First-principles data

HISS predicts that Pt on Ti's site in tetragonal SrTiO3 [I4/mcm] (net spin 0 μB at charge 0 and 1 μB at charge -1) (remark: depends on the cell's size; may include a distortion of the host itself; such values missed their lab check) has a reorganisation energy λ for q = 0, starting at the q = -1 equilibrium geometry of 1.58 eV, a Huang–Rhys factor in charge state 0, starting from the geometry of charge state -1 of 43, an effective harmonic phonon energy of the q = 0 potential energy curve in the 0/-1 configuration coordinate diagram of 32 meV, an effective harmonic phonon energy of the q = -1 potential energy curve in the 0/-1 configuration coordinate diagram of 31 meV and a 0 K emission peak width (FWHM) for capture of a VBM hole by the -1 charge state of 0.60 eV.
DFT-PBEsol predicts that the band of the antisymmetric N-H stretch of weakly hydrogen-bonded NH2 bonded to Hf and Si (one mode per cell) at the reacting site after the step N-H* + HfCl4 → N-HfCl3* + HCl on amorphous Si3N4 with 4.3 NH2/nm² and 4.3 NH/nm² (in-plane cell area of 1.2 nm²) (remark: one small patch, and a learned potential made the glass; the product may have lower forms) has a mean length of the bonds involved in the stretch of 1.027 Å.
r2SCAN+rVV10 predicts that a C atom (in C4H13N2Si; bonded to 3 H and N; 4.1 Å above the adsorbate-free surface's top heavy atom; one of 3 alike) of the adsorbed product of the step O-H* + SiH(NMe2)3 → O-SiH(NMe2)2* + HNMe2 on hydroxylated anatase TiO2(001), with 4.7 terminal OH per nm² (coverage 0.78 per nm²) (remark: the real surface's full reconstruction is left out; the product may have lower forms) has a shortest C–H bond of 1.09 Å, a longest C–H bond of 1.10 Å and a C-N bond distance of 1.45 Å.
ωB97X-D3(BJ) gives the transition state of the gas-phase abstraction SiH(N(CH3)2)3 + CH3 → SiH(N(CH2)(CH3))(N(CH3)2)2 + CH4 (on the S = 1/2 spin surface) a magnitude of the imaginary vibrational frequency of 1506 cm-1, a total Hirshfeld charge of the reactant 1 fragment of 0.06 e and a net unpaired spin population on the atoms from the first reactant of 0.46.
DD-PBE0 on r2SCAN geometries predicts that a single Ru atom inserted into an amorphous SiCN:H network with 21 at.% H (average of the lowest-energy sites of the cells) (remark: not checked against measurements; the glass is a bond-switching model; charge or spin leaves the guest in some cells; an electronic state is unsure; the guest binds to a flaw of the glass in some cells) has an ε(0/+) − Ev of 1.15 eV.
DFT (r2SCAN) predicts that a free-standing (100) slab, 2.9 nm thick, of TaC (tantalum carbide) [Fm-3m, No. 225] (13-atomic-layer-thick film) has a relaxed interlayer distance between layers 1 and 2 from the top of 2.207 Å, a relaxed interlayer distance between layers 2 and 3 from the top of 2.219 Å and a relaxed interlayer distance between layers 3 and 4 from the top of 2.241 Å.
HSE06 ΔSCF on r2SCAN+rVV10 geometries predicts that a surface In atom (bonded to 5 O, and to O of the adsorbate; 1.4 Å below the adsorbate-free surface's top heavy atom; one of 2 alike) beside the adsorbed product of the step OH* + HCOOH → O2CH* + H2O on OH-terminated bixbyite In2O3(111) with a bridging OH density of 3.4 nm⁻² (coverage = 0.56/nm2) (remark: the product may have lower forms) has an EB(In 3d5/2) − EB(substrate In 3d5/2) of 0.14 eV.
rev-vdW-DF2 gives Al(CH3)3 on I/Mo(321) at an I precoverage of 5.4 atoms/nm² (in-plane cell area 1.11 nm²) (remark: the layer rearranges into a higher form than its reference, and a lower one may exist; an adsorbed state may be short-lived) a shortest adsorbate-to-substrate Al–Mo bond distance of 2.64 Å, a shortest adsorbate-to-substrate C–Mo bond distance of 2.24 Å and a longest Al-C bond length in the adsorbate of 2.33 Å.
r2SCAN-D4/SMD//B3LYP-D4 gives the aqueous cleavage of the Si-Ge bond of SiF3-Ge(GeH3)3 (a cluster model of SiGe) by HF2⁻ (3 further explicit waters, etchant at 1 mol/L, associative path) (remark: this method missed its lab check; the vibrations don't confirm a saddle) a Gibbs free energy of TS3 (Si-Ge bond cleavage) relative to the separated reactants at 25 °C of -7.8 kJ mol⁻¹.
DLPNO-CCSD(T)/CBS//B3LYP-D4 plus ωB97M-V/SMD solvation gives acidic Si–O hydrolysis (cluster: SiF3-OSi(OH)3, model for: SiO2, etchant: aq. H3O⁺) (no additional explicit waters, 1 M etchant, associative pathway) (remark: this method missed its lab check; with so few waters the separated reactants lie too high, so the etchant seems too reactive) a relative Gibbs energy of the pre-reactive complex (25 °C, separated reactants as zero) of 9.8 kJ mol⁻¹, a free energy of TS1 (Si–O formation with H transfer) relative to the isolated reactants at 25 °C of 117.0 kJ mol⁻¹, a relative Gibbs energy of the intermediate adduct (25 °C, separated reactants taken as zero) of 75.3 kJ mol⁻¹, a ΔG‡ of the second TS (Si–O scission with H transfer, 25 °C) measured from the separated reactants of 87.4 kJ mol⁻¹ and a relative Gibbs energy of the post-reaction complex (25 °C, separated reactants as zero) of 57.7 kJ mol⁻¹.
ωB97X-D3(BJ) gives gaseous Te(OiPr)2 (name: diisopropoxotellurium) a zero-point energy of 5.380 eV.
DFT (r2SCAN) predicts that the 13 O atoms (those within 4 Å of the defect) at an O vacancy (charge +2; the missing O was bonded to 1 In and 2 Ga; nearest metals In at 2.0 Å, Ga at 2.3 Å, Ga at 2.5 Å, Ga at 3.5 Å and Ga at 3.7 Å) in amorphous In-Ga-Zn-O (In:Ga:Zn = 2:3:1) (remark: not checked against measurements; a learned potential made the glass; includes a lasting rearrangement of the glass; without the cell's charged background, about 0.2 eV higher per unit of positive charge) has a mean initial-state chemical shift in O 1s binding energy with respect to the same sites in the defect-free host of -0.01 eV.
ωB97M-V//r2SCAN+rVV10 predicts that HNMe2 adsorbed on hydroxylated α-Al2O3(1-102), with 4.1 terminal OH and 4.1 bridging OH per nm² (coverage 0.82 per nm², intact) (remark: not checked against measurements) has an E_slab+ads − E_slab − E_ads,free of -1.70 eV.
r2SCAN+rVV10 predicts that the intralayer Se interstitial in freestanding monolayer 2H-WSe2 under 4% biaxial tensile strain (remark: the same atoms are lower as another defect; such values missed their lab check) has an ε(0/+) − Ev of 0.29 eV and an Ec − ε(0/+) of 0.82 eV.
rev-vdW-DF2 gives CH3CHCH adsorbed on RuAl(110) exposing both Al and Ru atoms (remark: some starts fell apart, so it may be short-lived) a net atoms-in-molecules (AIM) charge of the adsorbate of -0.66 e, a ΔΦ (after minus before adsorption) at one adsorbate per 1.01 nm² of -0.32 eV and a maximum harmonic vibrational wavenumber of the adsorbate of 3013 cm-1.
harmonic transition-state theory on rev-vdW-DF2 predicts that CpRu(CO)2Et* → CpRu(CO)2(CHCH3)* + H* on Ru(0001) with 7.5 CO per nm² preadsorbed (in-plane cell area 1.59 nm²) (remark: this method missed its lab check on clean surfaces' barriers; may be too fast, as any rise to the separated fragments isn't counted) has a base-10 logarithm of the forward reaction rate constant in s⁻¹ at 200 °C of 10.7, a base-10 logarithm of the forward reaction rate constant in s⁻¹ at 300 °C of 11.1, a base-10 logarithm of the forward reaction rate constant in s⁻¹ at 400 °C of 11.4 and a log10 of the reactive uptake coefficient at 300 °C, excluding site blocking by the layer of 0.0.